ωB97M(2)//PBE0-D3(BJ) run on the gas-phase reaction TiH(OtBu)3 → Ti(OtBu)2 + tBuOH (remark: not checked against measurements) finished: molar enthalpy of reaction, Δ_rH_m, at 298 K = 283.7 kJ mol⁻¹